Computed values

## tetragonal BaSr3SbAsO (I4mm)
r²SCAN results
E_f: -1.9 eV per atom

## monoclinic CuScSeS (C2/m)
r²SCAN results
E_f: -1.4 eV per atom

## rhombohedral AlSiTe (R-3m)
r2SCAN+rVV10 results
E_f: -0.3 eV per atom

## monoclinic Si(PO4)(OH) (P21/c)
r2SCAN+rVV10 results
E_f: -2.4 eV per atom

## orthorhombic Hf6NiAl2 (Ama2)
r²SCAN results
E_f: -0.4 eV per atom

## monoclinic Cu2WO5 (C2/m)
HSE06 results
E_f: -1.4 eV per atom

## orthorhombic Li4Ti7O16 (Pnnm)
r2SCAN+U results
E_f: -3.1 eV per atom

## tetragonal ordered BeTe0.75Se0.25 (I-42m)
r²SCAN results
E_f: -0.6 eV per atom